Computed values

## TiTaAl<sub>4</sub> (Cmcm, orthorhombic), neutral interstitial H, supercell size: 36 atoms, reference: pure elements
PET-MAD-S 1.6 (machine-learned potential) results
energy of formation: 0.5 eV